| Crystal | Space group | Theory | Result | experiment |
|---|---|---|---|---|
| Y3Sb2Te | I4/mmm | r²SCAN | density 5.94 g/cm³; energy above competing phases 11 meV/atom; cohesive energy 4.77 eV/atom; states at Fermi level 0.29 per eV per atom | - |
| Ca$_{4}$Fe$_{9}$O$_{17}$ | C2, No. 5 | r²SCAN+rVV10 | density 4.49 g/cm³; energy above competing phases 17 meV/atom; cohesive energy 5.53 eV/atom; states at Fermi level 0.18 per eV per atom | - |
| YPdGa | Pnma, No. 62 | r²SCAN | density 7.49 g/cm³; energy above competing phases -44 meV/atom; cohesive energy 4.63 eV/atom; states at Fermi level 0.56 per eV per atom | - |
| luzonite-type In$_{0.75}$Ga$_{0.25}$As | P-43m, No. 215 | r²SCAN+rVV10 | density 5.56 g/cm³; energy above competing phases 15 meV/atom; cohesive energy 3.27 eV/atom | - |
| ordered AgIn$_{0.5}$Ga$_{0.5}$TeSe | C2, No. 5 | r²SCAN+rVV10 | density 5.85 g/cm³; energy above competing phases 23 meV/atom; cohesive energy 3.18 eV/atom | - |
| Ba$_{3}$Rh | P-31m, No. 162 | r²SCAN+rVV10 | density 4.44 g/cm³; cohesive energy 3.31 eV/atom | - |
| Zr$_{2}$Co$_{2}$In | P4/mbm, No. 127 | r²SCAN | density 7.90 g/cm³; energy above competing phases 0 meV/atom; cohesive energy 4.98 eV/atom; states at Fermi level 0.73 per eV per atom | - |
| 1T'-TaTe2 | C2/m | r²SCAN+rVV10 | density 9.04 g/cm³; energy above competing phases -41 meV/atom; cohesive energy 4.88 eV/atom; states at Fermi level 0.34 per eV per atom | density 9.4 g/cm³ (monoclinic, 298 K) |